* titanium disilicide (TiSi2) (space group #70), Li diffusing by the vacancy mechanism, substitutional on the Si site, paired with V_Si, lattice parameters a < b < c: RPBE on r2SCAN geometries (remark: not checked against measurements; activation energies built on it missed their lab check) migration barrier in all three dimensions 1.03 eV, highest saddle-point energy for solute jumps, relative to the most stable solute–vacancy pair 0.13 eV
* diamond cubic silicon, vacancy-assisted diffusion of substitutional B on Si sites, path: the lowest for long-range travel, charge 0: DFT-PBEsol migration energy 2.02 eV
* alpha-quartz germania, H_i diffusion, path: the lowest for long-range travel, charge +1: DFT-PBEsol (remark: not checked against measurements) migration energy 0.16 eV
* Si vacancy on the Ca/Si-terminated (001) surface of CrB-type CaSi, bulk-truncated surface: RPBE (remark: the same calculation in r2SCAN missed its lab check on pure metals' adatoms; may not be converged with the cell's size; this ideal face wouldn't be stable in equilibrium) migration energy along [100] 1.50 eV, energy barrier to migration at right angles to [100] 1.50 eV
* dititanium nitride (Ti2N) (space group #136), Ta_i diffusion: RPBE on r2SCAN geometries (remark: not checked against measurements) migration energy along [110] 1.48 eV, migration barrier in all three dimensions 1.54 eV, dissolution energy of Ta at the rate-limiting saddle point (reference: bulk tantalum) 7.05 eV, E_int − E_min, with E_int for the true interstitial and E_min for the lowest-energy form, on a host site 0.83 eV, activation energy for migration as a true interstitial, with no stop on a host atom's site 0.71 eV
* Ti2CN (space group #141), Co_i diffusion, ordered alloy: RPBE on r2SCAN geometries (remark: not checked against measurements) migration energy along [100] 0.79 eV, migration barrier in all three dimensions 1.15 eV, dissolution energy of Co at the rate-limiting saddle point (reference: bulk cobalt) 6.01 eV
* Ta2AlC (space group #194), Cu_i diffusion: DFT-r2SCAN (remark: not checked against measurements) migration energy in the (001) plane 0.91 eV, upper limit on the migration energy for diffusion in all three dimensions 8.10 eV, dissolution energy of Cu at the rate-limiting saddle point (reference: bulk copper) 1.60 eV
* diamond-cubic germanium, Pt_i diffusion, path: the lowest for long-range travel, charge 0: DFT-r2SCAN migration energy 0.50 eV
* hafnium orthosilicate (HfSiO4) (space group #141), F_i diffusion, path: the lowest for long-range travel along one line, charge +1: DFT-HSE06 (remark: not checked against measurements) migration energy 2.15 eV
* wurtzite aluminum nitride (space group #186), Sb_i diffusion, path: the lowest for long-range travel within one plane, charge -1: DFT-HSE06 (remark: depends on the cell's size; not checked against measurements) migration energy 2.48 eV
* titanium monocarbide (TiC) (space group #225), Co diffusing by the vacancy mechanism, replacing titanium, with a titanium-site vacancy as its partner: HSE06 on r2SCAN geometries (remark: not checked against measurements; an upper bound; a lower path may be missing; a hybrid on so coarse a k-mesh is unreliable in a metal; activation energies built on it missed their lab check) migration barrier in all three dimensions 6.03 eV
* wurtzite gallium(III) nitride (space group #186), vacancy-assisted diffusion of substitutional Mg on Ga sites, path: the lowest for long-range travel within one plane, charge -4: DFT-r2SCAN (remark: the pair may not be bound; not checked against measurements) migration energy 2.20 eV
* fcc elemental silver, O_i diffusion, path: the lowest for long-range travel: RPBE (remark: a doubtful electronic state) migration energy 0.38 eV
* the Si adatom on Si-terminated CsCl-type OsSi(111), ideal cut, lowest-energy termination: DFT-PBEsol (remark: the same calculation in r2SCAN missed its lab check on pure metals' adatoms; this ideal face wouldn't be stable in equilibrium) migration energy 0.77 eV, sum of formation and migration energies for diffusion, stoichiometric composition at 300 °C 0.94 eV
* tetragonal rutile stannic oxide, As_i diffusion, path: the lowest for long-range travel, charge +3: DFT-HSE06 (remark: depends on the cell's size; not checked against measurements) migration energy 1.69 eV
* nickel monoaluminide (NiAl) (space group #221), W diffusing by the vacancy mechanism, replacing aluminum, with an aluminum-site vacancy as its partner: optB86b-vdW on r2SCAN geometries (remark: not checked against measurements; activation energies built on it missed their lab check) migration barrier in all three dimensions 2.52 eV, highest saddle-point energy for solute jumps, relative to the most stable solute–vacancy pair 2.52 eV
* Al3Lu (space group #221), substitutional Al on the Lu sublattice paired with a single Lu vacancy: DFT-r2SCAN (remark: this method missed its lab check on diffusion in compounds; a lower path may exist) migration energy 3.74 eV, diffusion activation energy Q, E_f + Em, stoichiometric composition at 300 °C 6.76 eV
* Al3Ni (space group Pnma), interstitial Ni: RPBE (remark: the same calculation in r2SCAN missed its lab check on diffusion in compounds) migration barrier along the a axis 1.24 eV, diffusion activation energy Q along the a axis, defect formation plus migration, stoichiometric composition at 300 °C 2.33 eV, migration barrier along b 0.73 eV, b-axis diffusion activation energy, E_f + Em, stoichiometric crystal at 300 °C 1.82 eV, migration energy Em (∥ c) 1.24 eV, activation energy for diffusion along c (formation + migration), stoichiometric crystal at 300 °C 2.33 eV
* cubic indium(III) oxide, vacancy-assisted diffusion of substitutional Be on In sites, path: the lowest for long-range travel, charge -4: DFT-PBEsol (remark: the pair may not be bound; not checked against measurements) migration energy 1.84 eV
* the Al adatom on fcc Al(311), in a larger cell of 132 sites, ideal cut: DFT-r2SCAN (remark: this method missed its lab check; no saddle was resolved above the path's highest minimum; the saddle point is unconfirmed) migration energy along [0-11] 0.31 eV
* zirconium (Zr) (space group #194), Mo diffusing by the vacancy mechanism, replacing zirconium, with a zirconium-site vacancy as its partner: PBEsol on r2SCAN geometries (remark: not checked against measurements; a lower path may be missing) migration energy in the (001) plane 0.63 eV, upper limit on the migration energy for diffusion in all three dimensions 0.77 eV, highest saddle-point energy for solute jumps, relative to the most stable solute–vacancy pair 0.63 eV
* ruthenium aluminide (RuAl) (space group #221), Zn diffusing by the vacancy mechanism, replacing aluminum, with an aluminum-site vacancy as its partner: RPBE on r2SCAN geometries (remark: not checked against measurements; a structure wasn't relaxed in its final electronic state; an upper bound; activation energies built on it missed their lab check) migration barrier in all three dimensions 3.04 eV, highest saddle-point energy for solute jumps, relative to the most stable solute–vacancy pair 2.95 eV
* sapphire (aluminum oxide), vacancy-assisted diffusion of substitutional Si on Al sites, path: the lowest for long-range travel within one plane, charge -2: DFT-HSE06 (remark: not checked against measurements) migration energy 2.35 eV, activation volume for migration (positive when the barrier increases with pressure) 4.5 Å³, slope of migration energy vs. tensile biaxial strain in the (001) plane -81 meV/%, minimum strain derivative of the migration barrier over orientations, uniaxial stress along [100] (tensile strain positive) -98 meV/%, largest (most positive) strain coefficient of the migration energy among orientations, under uniaxial tension along [100] 37 meV/%
* Ir adatom on IrSi(010) (MnP prototype, Ir/Si termination), bulk-truncated surface: RPBE (remark: the same calculation in r2SCAN missed its lab check on pure metals' adatoms; the perfect crystal would probably distort at 0 K; a lower path may exist; this ideal face wouldn't be stable in equilibrium; the crystal distorts easily, so it may depend on the cell) energy barrier to migration at right angles to [100] 2.18 eV
* Si adatom on the Si-terminated (10-11) surface of C40 NbSi2, surface atoms repositioned to the most stable arrangement identified in the cell of the ideal termination: RPBE (remark: the same calculation in r2SCAN missed its lab check on pure metals' adatoms; a lower path may exist; this form of the face wouldn't be stable in equilibrium) energy barrier to migration at right angles to [010] 0.68 eV
* NiSi2 (space group Fm-3m), Si vacancy: RPBE (remark: the same calculation in r2SCAN missed its lab check on diffusion in compounds) migration energy 1.23 eV
* single Rh adatom on the fcc Rh (111) surface, bulk-truncated surface: RPBE (remark: the same calculation in r2SCAN missed its lab check) migration energy 0.17 eV, activation energy of diffusion, formation plus migration 1.45 eV
* titanium diboride (TiB2) (space group #191), Cu_i diffusion: RPBE on r2SCAN geometries (remark: not checked against measurements) migration energy in the (001) plane 1.04 eV, migration barrier in all three dimensions 1.75 eV, E_int − E_min, with E_int for the true interstitial and E_min for the lowest-energy form, on a host site 0.63 eV, activation energy for migration as a true interstitial, with no stop on a host atom's site 0.41 eV
* Pd2Al3 (space group P-3m1), Al on Pd's site paired with one Pd vacancy: DFT-PBEsol (remark: the same calculation in r2SCAN missed its lab check on diffusion in compounds; a lower path may exist) migration barrier in the basal plane 1.86 eV, activation enthalpy of diffusion perpendicular to c, ΔHf + ΔHm, at stoichiometry and 300 °C 3.14 eV, basal-plane migration barrier relative to the lowest metastable state on the path 1.70 eV, migration energy Em (∥ c) 2.59 eV, activation energy for diffusion along c (formation + migration), stoichiometric crystal at 300 °C 3.87 eV, diffusion barrier along [001] with the lowest metastable state along the pathway as the energy zero 2.44 eV
* La adatom on Al2La(331) (C15 structure, La termination), lowest-energy termination, no surface reconstruction: DFT-r2SCAN (remark: this method missed its lab check on pure metals' adatoms; its lowest form is La on Al's site plus Al adatom; a lower path may exist; uses lower magnetic states in which it wasn't relaxed; this ideal face wouldn't be stable in equilibrium) energy barrier to migration at right angles to [-110] 1.66 eV, Arrhenius activation energy for diffusion (formation + migration) at right angles to [-110], stoichiometric material at 300 °C 1.94 eV, E‡ for migration at right angles to [-110], relative to the unreconstructed defect configuration 1.65 eV
* diffusion of the Al self-interstitial along the coincidence interface of NiAl(110) with Si-terminated 3C-SiC(111), coincidence-site match of 10:14 surface cells, θ = 10.9°, SiC strain 1.4%, -0.6%: RPBE (remark: the same calculation in r2SCAN missed its lab check; an idealized interface; the defect's lowest form includes an antisite, and might come apart; a path might leave an antisite behind) migration energy along [1-10] 1.18 eV
* tantalum disilicide (TaSi2) (space group #180), Ni diffusing by the vacancy mechanism, replacing tantalum, with a tantalum-site vacancy as its partner: optB86b-vdW on r2SCAN geometries (remark: not checked against measurements; an upper bound; activation energies built on it missed their lab check) migration energy along [001] 4.97 eV, upper limit on the migration energy for diffusion in all three dimensions 5.24 eV, highest saddle-point energy for solute jumps, relative to the most stable solute–vacancy pair 3.08 eV